r2SCAN+rVV10 predicts that a neutral N atom on As's site in bare A face of GaAs(111) reconstructed with 2×2 periodicity (cell cross-section 1.66 nm² parallel to the surface) has a mean length of the N atom's bonds to the host (in the second atomic layer (a fourfold site)) of 2.05 Å, a mean length of the N atom's bonds to the host (in the second atomic layer (a threefold site)) of 1.89 Å, a fourth-layer mean N–host bond length of 2.05 Å and a mean N-host bond distance (N in the 6th atomic layer) of 2.05 Å.